Task: estimate the r2SCAN result for RhFeZr₂ (space group #123).
Answer: average volume per atom 17.1 Å³ per atom